Simulation summary

## tetragonal chromium germanide (Cr$_{2}$Ge) [I4/mmm]
DFT (r2SCAN) results
maximum local moment m$_{max}$: 3.21 Bohr magnetons
magnetisation μ$_{0M}$: 0.00 T
magnitude of the spin polarisation of the Fermi-level density of states: 0.00 %

## HfRu5Cu2 [I4/mmm]
DFT (r2SCAN) results
calculated VBM–CBM gap: 0.00 eV

## NaLiS [P4/nmm]
AFQMC on cohesion (against r²SCAN+rVV10) results
cohesive energy correction ΔE$_{coh}$ from AFQMC: -0.01 eV atom⁻¹

## cubic intermetallic Ru$_{2}$CuSn [Fm$\bar{3}$m]
DFT (r2SCAN) results
magnetization M: 0.36 Bohr magnetons per atom